r²SCAN+rVV10 run on hexagonal AcBeGe (space group P63/mmc) finished: magnetic moment per atom = 0.20 μ_B/atom
DFT (r2SCAN) run on rhombohedral Cs2BaW2O8 (space group R-3m) finished: magnetic moment per atom = 0.00 μ_B/atom
DFT-PBE run on NaCl-type CeAs finished: magnetic moment per atom = 0.38 μ_B/atom
DFT (r2SCAN) run on hexagonal TmPdIn (space group P-62m) (remark: 4f moments left out) finished: magnetic moment per atom = 0.00 μ_B/atom
r²SCAN+rVV10 run on orthorhombic MgH2F4 (space group Fdd2) finished: magnetic moment per atom = 0.00 μ_B/atom
DFT (r2SCAN) run on hexagonal LaNdAl6 (space group P-6m2) (remark: 4f moments left out) finished: magnetic moment per atom = 0.00 μ_B/atom
DFT (r2SCAN) run on orthorhombic CaMgSi (space group Pnma) finished: magnetic moment per atom = 0.00 μ_B/atom
DFT (r2SCAN) run on trigonal NiSi3P (space group P-3m1) finished: magnetic moment per atom = 0.00 μ_B/atom
DFT-PBE run on tetragonal CsAlSi (space group P4/nmm) finished: magnetic moment per atom = 0.00 μ_B/atom
DFT (r2SCAN) run on tetragonal WBe12 (space group I4/mmm) finished: magnetic moment per atom = 0.00 μ_B/atom
DFT (r2SCAN) run on SmIrSi (space group I41md) (remark: 4f moments left out) finished: magnetic moment per atom = 0.00 μ_B/atom
DFT (r2SCAN) run on rhombohedral TiTa2Al2C4 (space group R-3m) finished: magnetic moment per atom = 0.00 μ_B/atom
DFT (r2SCAN) run on malanite (CuPt2S4) finished: magnetic moment per atom = 0.00 μ_B/atom
DFT (r2SCAN) run on SrMnF6 (space group R-3m) finished: magnetic moment per atom = 0.00 μ_B/atom
r²SCAN+U run on orthorhombic Bi2MoO6 (space group Fmm2) finished: magnetic moment per atom = 0.00 μ_B/atom
DFT (r2SCAN) run on MnCu4In (space group P63mc) finished: magnetic moment per atom = 0.71 μ_B/atom
r²SCAN+rVV10 run on trigonal Cs3Rh2I9 (space group P-3m1) finished: magnetic moment per atom = 0.00 μ_B/atom
DFT (r2SCAN) run on monoclinic Sm2Bi4O9 (space group P2/m) (remark: 4f moments left out) finished: magnetic moment per atom = 0.00 μ_B/atom
DFT (r2SCAN) run on monoclinic Ti3Nb2Ge3 (space group C2/m) finished: magnetic moment per atom = 0.00 μ_B/atom
DFT (r2SCAN) run on orthorhombic ScRhGe (space group Pnma) finished: magnetic moment per atom = 0.00 μ_B/atom
DFT (r2SCAN) run on hexagonal BaPdP (space group P63/mmc) finished: magnetic moment per atom = 0.00 μ_B/atom
DFT-PBEsol run on orthorhombic AcAl11GeO17N2 (space group Cmc21) finished: magnetic moment per atom = 0.00 μ_B/atom
DFT (r2SCAN) run on monoclinic HoMoSiB2 (space group P21/m) (remark: 4f moments left out) finished: magnetic moment per atom = 0.00 μ_B/atom
DFT (r2SCAN) run on tetragonal YCoGe3 (space group I4mm) finished: magnetic moment per atom = 0.00 μ_B/atom